Computed values

H-covered Ge(001)-2×1, reaction SiCl2(g) + H* → SiHCl2* (insertion in a surface bond) at a surface Ge atom, 2.56 nm² cell / HSE06-D3(BJ)//r2SCAN+rVV10 (remark: not checked against measurements) / E_ads before reaction (negative = bound) -0.87 eV / E_rxn (product vs. separated reactants) -2.33 eV
the product complex of the gas-phase abstraction ReCl5 + H → ReCl4 + HCl, quartet / ωB97M-V//ωB97X-D3(BJ) (remark: not checked against measurements; strong spin-orbit coupling is left out) / ΔH(298 K) relative to separated reactants -218.3 kJ mol⁻¹
gas-phase dissociative electron attachment e⁻ + GaMe2(OtBu) → GaMe2 + OtBu⁻ / r2SCAN-D4//ωB97X-D3(BJ) (remark: not checked against measurements) / thermochemical threshold E_th(0 K) 2.21 eV
clean (111) surface of platinum, one impact of a neutral 14.3 eV Xe atom, impact at 45° to the surface normal on a slab at 0 K, incoming line at perpendicular distances of 0.94 and 1.90 Å from two uppermost Pt atoms / r2SCAN molecular dynamics (remark: not checked against measurements; one trajectory, not a mean) / kinetic energy E_k of Xe after scattering from the surface 7.52 eV / kinetic energy of reflected xenon normalised to its impact energy (E/E_0) 52.6 % / outgoing angle of the reflected xenon atom with respect to the surface normal 55 degrees / change in flight direction of the Xe projectile on reflection 82 degrees